Simulation summary

bare ruthenium(0001), reaction [C4H9S]* + Hf(MeCp)2Me2 → Me* + [C4H9S]Hf(MeCp)2Me (Hf(MeCp)2Me2 = dimethylbis(methylcyclopentadienyl)hafnium) at a full inhibitor layer of butanethiol (bound by BuSH → C4H9S* + ½ H2; 5.7 per nm²), 1.57 nm² supercell, gas pressure 10 Pa
functional: transition-state theory on optB88-vdW//r²SCAN+rVV10
remark: not checked against measurements; a structure isn't fully relaxed; an inhibitor lifts off the surface, over an unknown barrier; from a constrained structure, not a true saddle; the final products' energy is unknown; with estimated vibrations
log10 of the net turnover frequency in s⁻¹ at 150 °C, neglecting competing reactions: -35.6
log10 of the net turnover frequency in s⁻¹ at 250 °C, neglecting competing reactions: -29.5
log10 of the net turnover frequency in s⁻¹ at 350 °C, neglecting competing reactions: -25.2

amorphous Al2O3 with 7.2 OH per nm², reaction O-H* + InCp → O-In* + CpH (InCp = (cyclopentadienyl)indium) at a full inhibitor layer of aniline (bound by aniline + OH* → C6H6N* + H2O; 4.5 per nm²), less one molecule per cell,, 1.11 nm² cell, gas at 10 Pa
functional: transition-state theory on ωB97M-V//r²SCAN+rVV10
remark: not checked against measurements; one patch of a glass that a learned potential made; the slab has a lower form; with estimated vibrations
log10 of the net turnover frequency in s⁻¹ at 150 °C, neglecting competing reactions: -5.1
log10 of the net turnover frequency in s⁻¹ at 250 °C, neglecting competing reactions: -4.1
log10 of the net turnover frequency in s⁻¹ at 350 °C, neglecting competing reactions: -3.4

amorphous HfO2 surface with an OH density of 6.7 nm⁻², reaction Hf(NMe2)4 → HfC8H24N4(H)* (in which the surface's O-H bond parts, with what it took from the surface in brackets; Hf(NMe2)4 = tetrakis(dimethylamido)hafnium) at a full inhibitor layer of p-toluidine (bound by toluidine + OH* → C7H8N* + H2O; 4.2 per nm²), less one molecule per cell,, 1.19 nm² supercell, gas pressure 10 Pa
functional: transition-state theory on r²SCAN+rVV10
remark: not checked against measurements; one patch of a glass that a learned potential made; the product can fall back, so it assumes a further step that takes 1 s; with estimated vibrations
log10 of the net turnover frequency in s⁻¹ at 150 °C, neglecting competing reactions: -12.7
log10 of the net turnover frequency in s⁻¹ at 250 °C, neglecting competing reactions: -14.2
log10 of the net turnover frequency in s⁻¹ at 350 °C, neglecting competing reactions: -15.3

a-MoO3 with 4.1 OH/nm² (Mo native oxide model), reaction [C5H4N]H* + Ru(EtCp)2 → [C5H4N]Ru(EtCp)* + EtCpH (Ru(EtCp)2 = bis(ethylcyclopentadienyl)ruthenium) at a full inhibitor layer of pyridine (bound by pyridine → C5H4N* + H*; 2.0 per nm²), less one molecule per cell,, 1.46 nm² supercell, gas pressure 10 Pa
functional: transition-state theory on optB88-vdW//r²SCAN+rVV10
remark: not checked against measurements; a structure isn't fully relaxed; from a constrained structure, not a true saddle; one patch of a glass that a learned potential made; the separated products may be too high; with estimated vibrations
log10 of the net turnover frequency in s⁻¹ at 150 °C, neglecting competing reactions: -24.0
log10 of the net turnover frequency in s⁻¹ at 250 °C, neglecting competing reactions: -19.6
log10 of the net turnover frequency in s⁻¹ at 350 °C, neglecting competing reactions: -16.6

bare copper(100), reaction Ru(tmm)(CO)3 → Ru(tmm)(CO)2* + CO* (Ru(tmm)(CO)3 = tricarbonyl(trimethylenemethane)ruthenium) at a full inhibitor layer of butanethiol (bound by BuSH → C4H9S* + ½ H2; 5.9 per nm²), 1.01 nm² supercell, gas pressure 10 Pa
functional: transition-state theory on optB88-vdW//r²SCAN+rVV10
remark: not checked against measurements; a higher saddle may lie on the way; a product has no bond to the surface, and might desorb; a surface atom is drawn up, over an unknown barrier; an unconfirmed saddle; the product can fall back, so it assumes a further step that takes 1 s; with estimated vibrations
log10 of the net turnover frequency in s⁻¹ at 150 °C, neglecting competing reactions: -33.8
log10 of the net turnover frequency in s⁻¹ at 250 °C, neglecting competing reactions: -29.8
log10 of the net turnover frequency in s⁻¹ at 350 °C, neglecting competing reactions: -27.1

TiN(111) surface with a full O monolayer at bulk-continuation N sites, one in three O present as O-H, reaction O-H* + Ru(EtCp)2 → O-Ru(EtCp)* + EtCpH (Ru(EtCp)2 = bis(ethylcyclopentadienyl)ruthenium) at a full inhibitor layer of 3-hexyne (bound by hexyne + H* → C6H11*; 3.1 per nm²), less one molecule per cell,, 1.62 nm² supercell, gas pressure 10 Pa
functional: transition-state theory on optB88-vdW//r²SCAN+rVV10
remark: not checked against measurements; a higher saddle may lie on the way; no saddle was found; the products lie above the transition state; with estimated vibrations
log10 of the net turnover frequency in s⁻¹ at 150 °C, neglecting competing reactions: -14.6
log10 of the net turnover frequency in s⁻¹ at 250 °C, neglecting competing reactions: -11.9
log10 of the net turnover frequency in s⁻¹ at 350 °C, neglecting competing reactions: -10.0

bare platinum(111), reaction Hf(NMe2)4 → Hf(NMe2)3* + NMe2* (Hf(NMe2)4 = tetrakis(dimethylamido)hafnium) at a full inhibitor layer of acetic acid (bound by AcOH → C2H3O2* + ½ H2; 7.2 per nm²), 1.67 nm² supercell, gas pressure 10 Pa
functional: transition-state theory on rev-vdW-DF2//r²SCAN+rVV10
remark: not checked against measurements; a surface atom is drawn up, over an unknown barrier; from a constrained structure, not a true saddle; the final products' energy is unknown; the inhibitors move aside, over an unknown barrier; with estimated vibrations
log10 of the net turnover frequency in s⁻¹ at 150 °C, neglecting competing reactions: -32.2
log10 of the net turnover frequency in s⁻¹ at 250 °C, neglecting competing reactions: -27.5
log10 of the net turnover frequency in s⁻¹ at 350 °C, neglecting competing reactions: -24.3

amorphous Si3N4, surface groups: 4.3 NH2/nm² + 4.3 NH/nm², reaction N-H* + Ru(EtCp)2 → N-Ru(EtCp)* + EtCpH (Ru(EtCp)2 = bis(ethylcyclopentadienyl)ruthenium) at a full inhibitor layer of 1,2-ethanedithiol (bound by ethanedithiol + NH2* → C2H5S2* + NH3; 3.4 per nm²), 1.16 nm² supercell, gas pressure 10 Pa
functional: transition-state theory on optB88-vdW//r²SCAN+rVV10
remark: not checked against measurements; an unconfirmed saddle; crowded by its periodic images; its edge-sharing tetrahedra may be unusually reactive; one patch of a glass that a learned potential made; the reference layer relaxed to a lower form; the separated products may be too high; the slab has a lower form; with estimated vibrations
log10 of the net turnover frequency in s⁻¹ at 150 °C, neglecting competing reactions: -27.2
log10 of the net turnover frequency in s⁻¹ at 250 °C, neglecting competing reactions: -22.3
log10 of the net turnover frequency in s⁻¹ at 350 °C, neglecting competing reactions: -18.9